{"compound": "amorphous InGaZnO_x (In/Ga/Zn molar ratio 10/1/1)", "system": "O atom (bonded to 3 In and 1 Zn; 2.65 Å from the defect) at an O vacancy holding one H (charge -1; as H on metal; the missing O was bonded to 3 In and 1 Zn; nearest metals In at 2.1 Å, In at 2.1 Å, Zn at 2.2 Å, In at 2.6 Å and Zn at 3.7 Å)", "method": "LAK on r2SCAN geometries", "remark": "such values missed their lab check; a learned potential made the glass; it may ionize in a larger cell; metals trap two of the electrons, and in HSE06 such forms are almost never as stable as charge +1", "quadrupole coupling C_Q of ¹⁷O [MHz]": 1.97}
{"compound": "Nb", "space_group": "Im3̄m", "system": "Cl interstitial, p(HCl) = p(H₂) = 1 bar, assuming no compound formation", "method": "PBEsol on rescaled r2SCAN geometries", "remark": "not checked against measurements", "log10 of the solubility in Cl atoms per host atom (100 °C)": -29.0, "log10 of the solubility in Cl atoms per host atom (400 °C)": -18.3, "log10 of the solubility in Cl atoms per host atom (800 °C)": -13.2}
{"compound": "Si4O5N2 on Si(001)", "system": "N atom (bonded to 3 Si at 1.71 to 1.93 Å; 4.2 Å from the defect's centre; 4.1 Å into the amorphous Si4O5N2 from the other interface) at a Si dangling bond (backed by two N and one O) with added O (charge -1; 2.7 Å into the amorphous Si4O5N2 from the interface) in a stack", "method": "HSE06 ΔSCF", "remark": "atoms' shifts narrowly missed their lab check; one small model of the interface", "core-level N 1s binding-energy shift (relative to the mean line inside the amorphous Si4O5N2 without the defect) [eV]": -1.75}
{"compound": "C dangling bond (three Si back bonds) near the interface of SiO₂ with the polar faces of 4H-SiC", "system": "0.8 Å into the 4H-SiC from interface 2, the C face, (000-1), of 4H-SiC against SiO2, total charge 0, reaction: C-H → bare C + H on a nearby anion", "method": "HISS", "remark": "one path at one site in one model; the products have a lower arrangement; the same calculation in HSE06 missed its lab check", "reverse barrier [eV]": 0.14, "reaction energy (final less initial state) [eV]": 2.62}